Computed values

When ZrPtSi3 (P2/m, no. 10) is calculated with PET-OMat-S (machine-learned potential) (remark: without LO-TO splitting), the highest Γ-point phonon frequency is 470 cm-1. We ran PET-MAD-S 1.6 (machine-learned potential) on Ca2MgAg4Al3 (P-4m2, no. 115) (remark: without LO-TO splitting) and found that its highest Γ-point phonon frequency is 289 cm-1. When CdHgZnTe3 (P3m1, no. 156) is calculated with DFT (r2SCAN) (remark: without LO-TO splitting), the highest Γ-point phonon frequency is 176 cm-1. When tetragonal thallium monosulfide (I4/mcm, no. 140) is calculated with DFT (r2SCAN) (remark: without LO-TO splitting), the highest Γ-point phonon frequency is 299 cm-1.